OFR2 predicts that tetragonal Mg₆AlGe (space group P4/mmm, No. 123) has a volume of 20 Å³/atom.

PET-OMat-S (machine-learned potential) predicts that InBSb2 (space group P-4m2) (+2% uniaxial strain along [100]) has a volume of 27 Å³/atom.

PET-MAD-S 1.6 (machine-learned potential) predicts that cubic Zr₇In (space group Fm-3m, No. 225) has a volume of 23 Å³/atom.

HSE predicts that cubic ScHfRh₂ (space group Fm-3m, No. 225) has a volume of 17 Å³/atom.

HSE12s predicts that Nb2V3Al (space group R-3m) (+1.2% biaxial strain in the (11-20) plane) has a volume of 15 Å³/atom.

PET-OMat-S (machine-learned potential) predicts that NdNi4Ag (space group F-43m) has a volume of 15 Å³/atom.

GGA-PBEsol predicts that Sc2GaN3 (space group Pmmm) has a volume of 11 Å³/atom.

TM predicts that tetragonal Mg₄PtCu (space group I422, No. 97) has a volume of 18 Å³/atom.

SevenNet-l3i5 (machine-learned potential) gives trigonal CoBi₂O₆ (space group P-31m, No. 162) (+1.6% [0001] uniaxial strain) a volume of 14 Å³/atom.

PET-MAD-S 1.6 (machine-learned potential) predicts that orthorhombic Zr₃VN₂ (space group Amm2, No. 38) has a volume of 15 Å³/atom.

HSE06+D3(BJ) predicts that triclinic In₂TeSe (space group P1, No. 1) has a volume of 27 Å³/atom.

GGA-PBEsol predicts that InAl2PSb2 (space group Cm) has a volume of 28 Å³/atom.